Simulation summary

| formula | symmetry | theory | near-Fermi-level density of states (DOS, window half-width ≈ 0.4 eV) [states/eV per atom] |
|---|---|---|---|
| hexagonal C₂GaHf₃ | No. 194 | DFT-HSE06 | 0.188 |